First-principles data

Within r2SCAN+rVV10, cubic Xe(111) grown on orthorhombic Cu3PSe4(010) is found to have a separation work of 0.179 J m⁻², a minimum distance across the interface d_min of 3.91 Å and an interface dipole potential of -0.159 eV.
Within r2SCAN+rVV10, cubic Pd(110) grown on tetragonal ZnSnAs2(110) is found to have a minimum distance across the interface d_min of 2.43 Å and an interface dipole potential of 0.0716 eV.
Within r2SCAN+rVV10, cubic Ge(110) grown on cubic Cu3TaTe4(110), lattice match 2 is found to have a separation work of 0.799 J m⁻², a minimum distance across the interface d_min of 2.35 Å and an interface dipole potential of 0.649 eV.
tetragonal YSi2(101) grown on orthorhombic Ca2Sn(001) was studied in r2SCAN+rVV10 (remark: this method failed a lab check: work of separation), where its separation work equals 1.26 J m⁻².
trigonal PtS2(0001) covered by cubic InP(100) was studied in r2SCAN+rVV10 with HSE06 band edges, where its valence band offset (InP relative to PtS2) equals 0.611 eV and its conduction band offset (InP relative to PtS2) equals 0.793 eV.
rhombohedral GeSb2Te4(0001) covered by cubic Ar(111) was studied in r2SCAN+rVV10 with HSE06 band edges, where its valence band offset (Ar relative to GeSb2Te4) equals -6.37 eV and its conduction band offset (Ar relative to GeSb2Te4) equals 3.81 eV.
Within r2SCAN, a solid solution of hydrogen in copper at a temperature of 850 K is found to have a Gibbs energy of GB segregation of -0.201 eV, a segregation energy at the most favorable site of -0.298 eV and a solute misfit volume of 2.89 Å^3.
tetragonal Hf2Ge(101) deposited on GaSe(0001) [P63/mmc] was studied in r2SCAN+rVV10 with HSE06 band edges (remark: this method failed a lab check: a barrier's change between two metals on one substrate), where its E_c − E_F at the interface equals 0.412 eV and its E_F − E_v at the interface equals 1.38 eV.